First-principles data

RPBE at r2SCAN's lattice predicts that an Al-on-La substitution paired with an Y-on-La substitution (Al_La–Y_La) in hexagonal lanthana in P-3m1 (charge 0, C1 but nearly Cs symmetry) has an interatomic distance d_Al–O from the defect Al, averaged over 4 adjacent O atoms of 1.811 Å.